DFT results

DFT (PBEsol) gives the (110) surface of In2GaAlS6 [C2/c] (8.3 Å film) an ionization energy of 6.21 eV.
hybrid DFT (HSE06) gives Ni2Co3Ir (11-20) [P3m1, No. 156] (3.8 Å film) (remark: doubtful: the run may have ended in a false, metastable or unconverged electronic or spin state) a largest spin moment on one atom of 2.270 μB.
TASK predicts that a neutral Cu-on-Al antisite defect in Al2CuTa [P4/mmm, No. 123] (32-atom cell) has a density of states within about 0.4 eV of the Fermi level of 0.277 states/eV per atom.
TM gives Sn5Ag6 [C2/m, No. 12] a density of states within about 0.4 eV of the Fermi level of 0.363 states/eV per atom.
DFT (PBEsol) predicts that NbTiHf2N4 [I-4m2, No. 119] has an elastic constant C33 of 650.0 GPa, an elastic constant C44 of 123.0 GPa, a Poisson's ratio (Hill average) of 0.260, a longitudinal speed of sound in a polycrystal of 6.961 km/s, a transverse speed of sound in a polycrystal of 3.964 km/s and an elastic Debye temperature of 594.9 K.
hybrid DFT (HSE06) predicts that BiInSe2 (11-20) [R3m, No. 160] (6.3 Å film) has a calculated smallest direct gap of 1.258 eV.
PBEsol+D3(BJ) gives the (001) surface of SbP5 [P21/m] (10.8 Å film) (remark: doubtful: the gap is so narrow that the bands may be crossed or inverted) a calculated smallest direct gap of 0.714 eV.
DFT (PBEsol) predicts that Mo3Nb2Hf [P4/mmm, No. 123] has a density of states within about 0.4 eV of the Fermi level of 1.003 states/eV per atom.